Computed values

1. MoSi$_{2}$(s) formation via MoI$_{4}$(g) + 2 SiH$_{4}$(g) → MoSi$_{2}$(s) + 4 H$_{2}$(g) + 2 I2(g): RPBE//rev-vdW-DF2 (remark: this method missed its lab check, putting depositions too far uphill) E$_{elec}$(products) − E$_{elec}$(reactants) -0.12 eV, free energy of reaction, ΔG$_{r}$, at 200 °C and a partial pressure of 1 bar for each gas -1.60 eV, free energy of reaction, ΔG$_{r}$, at 300 °C and a partial pressure of 1 bar for each gas -1.88 eV, free energy of reaction, ΔG$_{r}$, at 400 °C and a partial pressure of 1 bar for each gas -2.16 eV
2. reaction Zr(N(CH3)2)4(g) + 2 SiH4(g) → ZrSi2(s) + 4 CH3NCH2(g) + 6 H2(g): RPBE//rev-vdW-DF2 (remark: this method missed its lab check, putting depositions too far uphill) E$_{elec}$(products) − E$_{elec}$(reactants) 3.75 eV, free energy of reaction, ΔG$_{r}$, at 200 °C and a partial pressure of 1 bar for each gas -1.24 eV, free energy of reaction, ΔG$_{r}$, at 300 °C and a partial pressure of 1 bar for each gas -2.12 eV, free energy of reaction, ΔG$_{r}$, at 400 °C and a partial pressure of 1 bar for each gas -3.01 eV
3. reaction CoCp(CO)2(g) + 4 SiH3Cl(g) → CoSi2(s) + CpH(g) + 2 SiCl2(g) + 2 CO(g) + 11/2 H2(g): optB88-vdW//rev-vdW-DF2 (remark: this method missed its lab check, putting depositions too far uphill) E$_{elec}$(products) − E$_{elec}$(reactants) 2.85 eV, free energy of reaction, ΔG$_{r}$, at 200 °C and a partial pressure of 1 bar for each gas -0.72 eV, free energy of reaction, ΔG$_{r}$, at 300 °C and a partial pressure of 1 bar for each gas -1.40 eV, free energy of reaction, ΔG$_{r}$, at 400 °C and a partial pressure of 1 bar for each gas -2.07 eV
4. the reaction Rh(EtCp)(chd)(g) + 7/2 N2H4(g) → Rh(s) + C6H6(g) + 7 HCN(g) + 9 H2(g), chd: 1,3-cyclohexadiene: r²SCAN+rVV10//rev-vdW-DF2 (remark: this method missed its lab check, putting depositions too far uphill) E$_{elec}$(products) − E$_{elec}$(reactants) 9.80 eV, free energy of reaction, ΔG$_{r}$, at 200 °C and a partial pressure of 1 bar for each gas -1.01 eV, free energy of reaction, ΔG$_{r}$, at 300 °C and a partial pressure of 1 bar for each gas -2.76 eV, free energy of reaction, ΔG$_{r}$, at 400 °C and a partial pressure of 1 bar for each gas -4.53 eV
5. reaction Ru(CO)4(g) + Al(CH3)3(g) → RuAl(s) + 3/2 C2H6(g) + 4 CO(g): RPBE//rev-vdW-DF2 (remark: this method missed its lab check, putting depositions too far uphill) E$_{elec}$(products) − E$_{elec}$(reactants) -0.11 eV, free energy of reaction, ΔG$_{r}$, at 200 °C and a partial pressure of 1 bar for each gas -2.05 eV, free energy of reaction, ΔG$_{r}$, at 300 °C and a partial pressure of 1 bar for each gas -2.44 eV, free energy of reaction, ΔG$_{r}$, at 400 °C and a partial pressure of 1 bar for each gas -2.81 eV
6. reaction NiCp(NO)(g) + 1/3 Si3H8(g) → NiSi(s) + 2/3 CpH(g) + 1/6 CH2CHCCH(g) + CO(g) + NH3(g): rev-vdW-DF2 (remark: this method missed its lab check, putting depositions too far uphill) E$_{elec}$(products) − E$_{elec}$(reactants) -2.55 eV, free energy of reaction, ΔG$_{r}$, at 200 °C and a partial pressure of 1 bar for each gas -3.47 eV, free energy of reaction, ΔG$_{r}$, at 300 °C and a partial pressure of 1 bar for each gas -3.68 eV, free energy of reaction, ΔG$_{r}$, at 400 °C and a partial pressure of 1 bar for each gas -3.89 eV
7. the reaction 1/3 [CuCl]3(g) + 1/2 H2(g) → Cu(s) + HCl(g): RPBE//rev-vdW-DF2 (remark: this method missed its lab check, putting depositions too far uphill) E$_{elec}$(products) − E$_{elec}$(reactants) -0.01 eV, free energy of reaction, ΔG$_{r}$, at 200 °C and a partial pressure of 1 bar for each gas -0.07 eV, free energy of reaction, ΔG$_{r}$, at 300 °C and a partial pressure of 1 bar for each gas -0.08 eV, free energy of reaction, ΔG$_{r}$, at 400 °C and a partial pressure of 1 bar for each gas -0.10 eV
8. reaction 3 HfI4(g) + 4 NH3(g) → Hf3N4(s) + 12 HI(g): optB88-vdW//rev-vdW-DF2 (remark: this method missed its lab check, putting depositions too far uphill) E$_{elec}$(products) − E$_{elec}$(reactants) 6.53 eV, free energy of reaction, ΔG$_{r}$, at 200 °C and a partial pressure of 1 bar for each gas 2.47 eV, free energy of reaction, ΔG$_{r}$, at 300 °C and a partial pressure of 1 bar for each gas 1.94 eV, free energy of reaction, ΔG$_{r}$, at 400 °C and a partial pressure of 1 bar for each gas 1.40 eV
9. net deposition reaction 4 Ti(CH$_{3}$)Cl$_{3}$(gas) + Al(CH$_{3}$)$_{3}$(gas) = TiAl(solid) + 3 TiCl$_{4}$(gas) + 7 CH$_{3}$(gas): optB88-vdW//rev-vdW-DF2 (remark: this method missed its lab check, putting depositions too far uphill) E$_{elec}$(products) − E$_{elec}$(reactants) 11.72 eV, free energy of reaction, ΔG$_{r}$, at 200 °C and a partial pressure of 1 bar for each gas 8.21 eV, free energy of reaction, ΔG$_{r}$, at 300 °C and a partial pressure of 1 bar for each gas 7.59 eV, free energy of reaction, ΔG$_{r}$, at 400 °C and a partial pressure of 1 bar for each gas 6.98 eV
10. reaction Zr(CH3O)(MeCp)2(CH3)(g) + 2 [AlCl3]2(g) + 5/2 H2(g) → ZrAl3(s) + Al(CH3)Cl2(g) + 2 cyclo[C(CH2)CHCHCHCH](g) + CO(g) + 10 HCl(g): r²SCAN+rVV10//rev-vdW-DF2 (remark: this method missed its lab check, putting depositions too far uphill) E$_{elec}$(products) − E$_{elec}$(reactants) 19.73 eV, free energy of reaction, ΔG$_{r}$, at 200 °C and a partial pressure of 1 bar for each gas 13.01 eV, free energy of reaction, ΔG$_{r}$, at 300 °C and a partial pressure of 1 bar for each gas 11.77 eV, free energy of reaction, ΔG$_{r}$, at 400 °C and a partial pressure of 1 bar for each gas 10.53 eV
11. reaction TiBr$_{4}$(gas) + 3 SiH$_{3}$CH$_{3}$(gas) ⟶ TiSi(solid) + 2 SiBr$_{2}$(gas) + 3 H$_{2}$(gas) + 3 CH$_{4}$(gas): rev-vdW-DF2 (remark: this method missed its lab check, putting depositions too far uphill) E$_{elec}$(products) − E$_{elec}$(reactants) 1.96 eV, free energy of reaction, ΔG$_{r}$, at 200 °C and a partial pressure of 1 bar for each gas -0.30 eV, free energy of reaction, ΔG$_{r}$, at 300 °C and a partial pressure of 1 bar for each gas -0.76 eV, free energy of reaction, ΔG$_{r}$, at 400 °C and a partial pressure of 1 bar for each gas -1.22 eV
12. the reaction ScCp2Cl(g) + 19/4 [AlH(CH3)2]2(g) → Al3Sc(s) + 2 AlCp(g) + 7/2 Al(CH3)3(g) + AlCl(g) + 1/2 H2(g) + 17/2 CH4(g): rev-vdW-DF2 (remark: this method missed its lab check, putting depositions too far uphill) E$_{elec}$(products) − E$_{elec}$(reactants) 1.63 eV, free energy of reaction, ΔG$_{r}$, at 200 °C and a partial pressure of 1 bar for each gas -3.84 eV, free energy of reaction, ΔG$_{r}$, at 300 °C and a partial pressure of 1 bar for each gas -5.02 eV, free energy of reaction, ΔG$_{r}$, at 400 °C and a partial pressure of 1 bar for each gas -6.16 eV
13. reaction CoCp(CO)2(g) + 5 O2(g) → Co(s) + 5 CO2(g) + 2 CO(g) + 5/2 H2(g): rev-vdW-DF2 (remark: this method missed its lab check, putting depositions too far uphill) E$_{elec}$(products) − E$_{elec}$(reactants) -18.58 eV, free energy of reaction, ΔG$_{r}$, at 200 °C and a partial pressure of 1 bar for each gas -20.96 eV, free energy of reaction, ΔG$_{r}$, at 300 °C and a partial pressure of 1 bar for each gas -21.38 eV, free energy of reaction, ΔG$_{r}$, at 400 °C and a partial pressure of 1 bar for each gas -21.80 eV
14. reaction 11/4 Hf(N(CH3)2)4(g) + 1/2 Si2Cl6(g) → Hf2Si(s) + 3/4 HfCl4(g) + 11 CH3NCH2(g) + 11/2 H2(g): RPBE//rev-vdW-DF2 (remark: this method missed its lab check, putting depositions too far uphill) E$_{elec}$(products) − E$_{elec}$(reactants) 11.49 eV, free energy of reaction, ΔG$_{r}$, at 200 °C and a partial pressure of 1 bar for each gas 0.23 eV, free energy of reaction, ΔG$_{r}$, at 300 °C and a partial pressure of 1 bar for each gas -1.73 eV, free energy of reaction, ΔG$_{r}$, at 400 °C and a partial pressure of 1 bar for each gas -3.69 eV
15. reaction Ni(s) + Zn(C2H5)2(g) → NiZn(s) + 3/2 C(s) + 5/2 CH4(g): RPBE//rev-vdW-DF2 (remark: this method missed its lab check, putting depositions too far uphill) E$_{elec}$(products) − E$_{elec}$(reactants) -2.32 eV, free energy of reaction, ΔG$_{r}$, at 200 °C and a partial pressure of 1 bar for each gas -3.06 eV, free energy of reaction, ΔG$_{r}$, at 300 °C and a partial pressure of 1 bar for each gas -3.20 eV, free energy of reaction, ΔG$_{r}$, at 400 °C and a partial pressure of 1 bar for each gas -3.33 eV
16. reaction Pt(CH3)2(CO)2(g) + 3/2 N2H4(g) → Pt(s) + 2 CO(g) + 2 H2(g) + 3/2 N2(g) + 2 CH4(g): r²SCAN+rVV10//rev-vdW-DF2 (remark: this method missed its lab check, putting depositions too far uphill) E$_{elec}$(products) − E$_{elec}$(reactants) -0.95 eV, free energy of reaction, ΔG$_{r}$, at 200 °C and a partial pressure of 1 bar for each gas -4.60 eV, free energy of reaction, ΔG$_{r}$, at 300 °C and a partial pressure of 1 bar for each gas -5.21 eV, free energy of reaction, ΔG$_{r}$, at 400 °C and a partial pressure of 1 bar for each gas -5.83 eV
17. reaction 5 MoO2Cl2(g) + 18 SiH3N(CH3)2(g) → Mo5Si3(s) + 18 HN(CH3)2(g) + 5 SiCl2(g) + 10 SiO(g) + 18 H2(g): RPBE//rev-vdW-DF2 (remark: this method missed its lab check, putting depositions too far uphill) E$_{elec}$(products) − E$_{elec}$(reactants) 14.89 eV, free energy of reaction, ΔG$_{r}$, at 200 °C and a partial pressure of 1 bar for each gas -2.21 eV, free energy of reaction, ΔG$_{r}$, at 300 °C and a partial pressure of 1 bar for each gas -5.73 eV, free energy of reaction, ΔG$_{r}$, at 400 °C and a partial pressure of 1 bar for each gas -9.24 eV
18. reaction TaBr$_{5}$(gas) + 5 N$_{2}$H$_{4}$(gas) ⟶ TaN(solid) + 2 N$_{2}$(gas) + 5 HBr(gas) + 5 NH$_{3}$(gas): rev-vdW-DF2 (remark: this method missed its lab check, putting depositions too far uphill) E$_{elec}$(products) − E$_{elec}$(reactants) -3.98 eV, free energy of reaction, ΔG$_{r}$, at 200 °C and a partial pressure of 1 bar for each gas -8.77 eV, free energy of reaction, ΔG$_{r}$, at 300 °C and a partial pressure of 1 bar for each gas -9.57 eV, free energy of reaction, ΔG$_{r}$, at 400 °C and a partial pressure of 1 bar for each gas -10.38 eV
19. reaction NiCp(NO)(g) + 2 AlI3(g) + 4 H2(g) → NiAl(s) + AlCp(g) + 1/2 N2(g) + H2O(g) + 6 HI(g): optB88-vdW//rev-vdW-DF2 (remark: this method missed its lab check, putting depositions too far uphill) E$_{elec}$(products) − E$_{elec}$(reactants) 2.83 eV, free energy of reaction, ΔG$_{r}$, at 200 °C and a partial pressure of 1 bar for each gas 1.67 eV, free energy of reaction, ΔG$_{r}$, at 300 °C and a partial pressure of 1 bar for each gas 1.43 eV, free energy of reaction, ΔG$_{r}$, at 400 °C and a partial pressure of 1 bar for each gas 1.19 eV
20. conversion of one WCl$_{6}$(g) with 3 SiH$_{4}$(g) to W(s), releasing 3 SiCl$_{2}$(g) and 6 H$_{2}$(g): RPBE//rev-vdW-DF2 (remark: this method missed its lab check, putting depositions too far uphill) E$_{elec}$(products) − E$_{elec}$(reactants) 0.50 eV, free energy of reaction, ΔG$_{r}$, at 200 °C and a partial pressure of 1 bar for each gas -3.11 eV, free energy of reaction, ΔG$_{r}$, at 300 °C and a partial pressure of 1 bar for each gas -3.79 eV, free energy of reaction, ΔG$_{r}$, at 400 °C and a partial pressure of 1 bar for each gas -4.48 eV
21. ZrAl$_{2}$(s) formation via ZrCl$_{4}$(g) + 6 Al(CH$_{3}$)$_{3}$(g) → ZrAl$_{2}$(s) + 4 Al(CH$_{3}$)$_{2}$Cl(g) + 10 CH$_{3}$(g): rev-vdW-DF2 (remark: this method missed its lab check, putting depositions too far uphill) E$_{elec}$(products) − E$_{elec}$(reactants) 17.01 eV, free energy of reaction, ΔG$_{r}$, at 200 °C and a partial pressure of 1 bar for each gas 11.74 eV, free energy of reaction, ΔG$_{r}$, at 300 °C and a partial pressure of 1 bar for each gas 10.81 eV, free energy of reaction, ΔG$_{r}$, at 400 °C and a partial pressure of 1 bar for each gas 9.90 eV
22. reaction Ir(EtCp)(cod)(g) + 13/12 HCHO(g) → Ir(s) + 13/6 cyclo[C(CHCH3)CHCHCHCH](g) + 11/12 CH4(g) + 13/12 H2O(g), cod: 1,5-cyclooctadiene: r²SCAN+rVV10//rev-vdW-DF2 (remark: this method missed its lab check, putting depositions too far uphill) E$_{elec}$(products) − E$_{elec}$(reactants) 0.14 eV, free energy of reaction, ΔG$_{r}$, at 200 °C and a partial pressure of 1 bar for each gas -1.93 eV, free energy of reaction, ΔG$_{r}$, at 300 °C and a partial pressure of 1 bar for each gas -2.32 eV, free energy of reaction, ΔG$_{r}$, at 400 °C and a partial pressure of 1 bar for each gas -2.72 eV
23. the reaction Ti(N(CH3)2)2Cl2(g) + 6 SiHCl3(g) → TiSi2(s) + 3 SiCl4(g) + 2 CH3NCH2(g) + SiCl2(g) + H2(g) + 6 HCl(g): optB88-vdW//rev-vdW-DF2 (remark: this method missed its lab check, putting depositions too far uphill) E$_{elec}$(products) − E$_{elec}$(reactants) 9.62 eV, free energy of reaction, ΔG$_{r}$, at 200 °C and a partial pressure of 1 bar for each gas 5.52 eV, free energy of reaction, ΔG$_{r}$, at 300 °C and a partial pressure of 1 bar for each gas 4.78 eV, free energy of reaction, ΔG$_{r}$, at 400 °C and a partial pressure of 1 bar for each gas 4.03 eV
24. reaction Ti(N(CH3)2)2Cl2(g) → 1/2 TiN(s) + C(s) + 1/2 TiCl4(g) + 3/4 N2(g) + 3 CH4(g): r²SCAN+rVV10//rev-vdW-DF2 (remark: this method missed its lab check, putting depositions too far uphill) E$_{elec}$(products) − E$_{elec}$(reactants) -1.72 eV, free energy of reaction, ΔG$_{r}$, at 200 °C and a partial pressure of 1 bar for each gas -3.92 eV, free energy of reaction, ΔG$_{r}$, at 300 °C and a partial pressure of 1 bar for each gas -4.32 eV, free energy of reaction, ΔG$_{r}$, at 400 °C and a partial pressure of 1 bar for each gas -4.71 eV
25. the reaction 2 RuCl4(g) + 11 AlH(CH3)2(g) → Ru2Al3(s) + 8 AlH(CH3)Cl(g) + 3/2 H2(g) + 14 CH3(g): optB88-vdW//rev-vdW-DF2 (remark: this method missed its lab check, putting depositions too far uphill) E$_{elec}$(products) − E$_{elec}$(reactants) 7.43 eV, free energy of reaction, ΔG$_{r}$, at 200 °C and a partial pressure of 1 bar for each gas 0.11 eV, free energy of reaction, ΔG$_{r}$, at 300 °C and a partial pressure of 1 bar for each gas -1.20 eV, free energy of reaction, ΔG$_{r}$, at 400 °C and a partial pressure of 1 bar for each gas -2.48 eV
26. reaction Sc(Me-amd)Cp2(g) + 3/2 SiCl4(g) → ScSi(s) + 1/2 SiCl2(g) + 7 C2H2(g) + N2(g) + 5 HCl(g), Me-amd: N,N'-dimethylacetamidinate: RPBE//rev-vdW-DF2 (remark: this method missed its lab check, putting depositions too far uphill) E$_{elec}$(products) − E$_{elec}$(reactants) 20.75 eV, free energy of reaction, ΔG$_{r}$, at 200 °C and a partial pressure of 1 bar for each gas 11.32 eV, free energy of reaction, ΔG$_{r}$, at 300 °C and a partial pressure of 1 bar for each gas 9.62 eV, free energy of reaction, ΔG$_{r}$, at 400 °C and a partial pressure of 1 bar for each gas 7.91 eV
27. reaction HfCp2Cl2(g) + 11/3 SiH2Cl2(g) → HfSi(s) + 5/3 CpH(g) + 5/3 SiHCl3(g) + SiCl2(g) + 5/6 C2H4(g) + 7/3 HCl(g): rev-vdW-DF2 (remark: this method missed its lab check, putting depositions too far uphill) E$_{elec}$(products) − E$_{elec}$(reactants) 5.01 eV, free energy of reaction, ΔG$_{r}$, at 200 °C and a partial pressure of 1 bar for each gas 3.04 eV, free energy of reaction, ΔG$_{r}$, at 300 °C and a partial pressure of 1 bar for each gas 2.63 eV, free energy of reaction, ΔG$_{r}$, at 400 °C and a partial pressure of 1 bar for each gas 2.23 eV
28. HfSi$_{2}$(s) formation via HfBr$_{4}$(g) + 2 Si$_{2}$H$_{6}$(g) → HfSi$_{2}$(s) + 2 SiBr$_{2}$(g) + 6 H$_{2}$(g): r²SCAN+rVV10//rev-vdW-DF2 (remark: this method missed its lab check, putting depositions too far uphill) E$_{elec}$(products) − E$_{elec}$(reactants) 3.60 eV, free energy of reaction, ΔG$_{r}$, at 200 °C and a partial pressure of 1 bar for each gas 0.64 eV, free energy of reaction, ΔG$_{r}$, at 300 °C and a partial pressure of 1 bar for each gas 0.09 eV, free energy of reaction, ΔG$_{r}$, at 400 °C and a partial pressure of 1 bar for each gas -0.47 eV
29. reaction 1/2 ZrSi2(s) + SiH2I2(g) → 2 Si(s) + 1/2 ZrI4(g) + H2(g): optB88-vdW//rev-vdW-DF2 (remark: this method missed its lab check, putting depositions too far uphill) E$_{elec}$(products) − E$_{elec}$(reactants) -0.63 eV, free energy of reaction, ΔG$_{r}$, at 200 °C and a partial pressure of 1 bar for each gas -0.84 eV, free energy of reaction, ΔG$_{r}$, at 300 °C and a partial pressure of 1 bar for each gas -0.87 eV, free energy of reaction, ΔG$_{r}$, at 400 °C and a partial pressure of 1 bar for each gas -0.92 eV
30. reaction Ru(Me-amd)2(CO)2(g) + 10/3 O3(g) → Ru(s) + 6 CO2(g) + 4 HCN(g) + 7 H2(g), Me-amd: N,N'-dimethylacetamidinate: RPBE//rev-vdW-DF2 (remark: this method missed its lab check, putting depositions too far uphill) E$_{elec}$(products) − E$_{elec}$(reactants) -18.87 eV, free energy of reaction, ΔG$_{r}$, at 200 °C and a partial pressure of 1 bar for each gas -28.36 eV, free energy of reaction, ΔG$_{r}$, at 300 °C and a partial pressure of 1 bar for each gas -30.01 eV, free energy of reaction, ΔG$_{r}$, at 400 °C and a partial pressure of 1 bar for each gas -31.66 eV
31. deposition of solid Ni by NiCl$_{2}$(g) + SiH$_{4}$(g) → Ni(s) + SiCl$_{2}$(g) + 2 H$_{2}$(g): rev-vdW-DF2 (remark: this method missed its lab check, putting depositions too far uphill) E$_{elec}$(products) − E$_{elec}$(reactants) -1.63 eV, free energy of reaction, ΔG$_{r}$, at 200 °C and a partial pressure of 1 bar for each gas -2.17 eV, free energy of reaction, ΔG$_{r}$, at 300 °C and a partial pressure of 1 bar for each gas -2.26 eV, free energy of reaction, ΔG$_{r}$, at 400 °C and a partial pressure of 1 bar for each gas -2.36 eV
32. the reaction 3/4 Pt(s) + H2O2(g) → 1/4 Pt3O4(s) + H2O(g): r²SCAN+rVV10//rev-vdW-DF2 (remark: not checked against measurements) E$_{elec}$(products) − E$_{elec}$(reactants) -2.16 eV, free energy of reaction, ΔG$_{r}$, at 200 °C and a partial pressure of 1 bar for each gas -2.05 eV, free energy of reaction, ΔG$_{r}$, at 300 °C and a partial pressure of 1 bar for each gas -2.03 eV, free energy of reaction, ΔG$_{r}$, at 400 °C and a partial pressure of 1 bar for each gas -2.00 eV